Computed values

## YNiSn3 (I4mm)
r2SCAN meta-GGA results
lightness (L*): 83
CIE 1976 a* coordinate: 2
b* (CIELAB color): 4
chroma C*: 4

## tetragonal Al6IrSr (P4/mmm)
r2SCAN meta-GGA results
lightness (L*): 74
CIE 1976 a* coordinate: 2
b* (CIELAB color): -2
chroma C*: 3